Q: What does LAK on r2SCAN geometries give for an H atom (of a hydroxyl; nearest O at 0.970 and 1.90 Å; its O has Ga at 1.92 Å (which has 5 O), Ga at 2.17 Å (5 O)) at interstitial H (charge -1; as a hydroxyl; nearest metals Ga at 2.3 Å, Ga at 2.3 Å, Zn at 3.0 Å, Ga at 3.0 Å and Ga at 3.1 Å) in amorphous Ga-Zn-O with Ga:Zn = 5:1 (remark: such values missed their lab check, which had only other elements; a learned potential made the glass; the structure isn't a minimum in HSE06; metals trap two of the electrons)?
A: The ²H QCC (C_Q) is 0.275 MHz and the quadrupole asymmetry parameter η is 0.11.